First-principles data

r2SCAN gives tetragonal Rb2MoCl4Br2 (I4/mmm) a largest spin moment on one atom of 1.503 μB.
HSE06 predicts that the (11-20) trigonal TlMnSbI6 surface (P312) (11.3 Å thick) has a largest spin moment on one atom of 4.661 μB.
r2SCAN predicts that substitutional Br on the O site in trigonal CaAcOsO6 (P312) (1 in every 18 substituted) (remark: doubtful: two programs disagree under PBEsol) has a largest spin moment on one atom of 1.165 μB.
PBEsol gives a (100)-oriented film of EuZnSbF (roughly 8 angstroms thick) a largest spin moment on one atom of 6.724 μB.